Calculated properties

[r2SCAN] (110)-oriented ZrMn₄Al surface in F-43m, No. 216, top layer ZrMn₂Al, then 2 Mn and, on the other side, top layer 2 Mn, then ZrMn₂Al: mean surface energy = 1.72 J/m², mean tensile surface stress averaged over directions = 0.4 N/m
[r2SCAN] (10-10)-oriented Ti₅Ga₄ surface in P6₃/mcm, No. 193, top layer Ti, then Ti and Ga and, on the other side, top layer TiGa₂, then Ti: mean surface energy = 1.78 J/m², mean tensile surface stress averaged over directions = 2.4 N/m
[r2SCAN] (001)-oriented Sr₂Rh₃IrSb₄ surface in P-4m2, No. 115, top layer Sr, then Rh and, on the other side, top layer Sb, then RhIr: mean surface energy = 1.07 J/m², mean tensile surface stress averaged over directions = 0.3 N/m
[r2SCAN] (110)-oriented FeNiAl₂ surface in P4/mmm, No. 123, top layer 2 Al, then FeNi and, on the other side, top layer FeNi, then 2 Al: mean surface energy = 2.53 J/m², mean tensile surface stress averaged over directions = 2.0 N/m
[r2SCAN] YCuHfS4 in Imma, (001) surface, ending in Cu over 2 S and, on the other side, ending in Hf2S4 over Cu: mean surface energy = 0.66 J/m², filled surface states above valence top = 0.33 eV, mean tensile surface stress averaged over directions = -0.6 N/m
[r2SCAN] BaLaRh4 in F-43m, (111) surface, ending in Ba over 3 Rh and, on the other side, ending in Rh over La: mean surface energy = 1.20 J/m², mean tensile surface stress averaged over directions = 3.3 N/m
[r2SCAN] (11-1)-oriented Cu₂HgSnSe₃S surface in Cm, No. 8, top layer half a layer of Hg, then S and, on the other side, top layer half a layer of Hg, then Se: mean surface energy = 0.39 J/m², mean tensile surface stress averaged over directions = -0.2 N/m
[r2SCAN] (011)-oriented Y₃Mg₂Ir₂PdZn surface in Amm2, No. 38, top layer half a layer of Mg, then YMgPd and, on the other side, top layer half a layer of Mg, then Ir: mean surface energy = 1.25 J/m², mean tensile surface stress averaged over directions = 0.8 N/m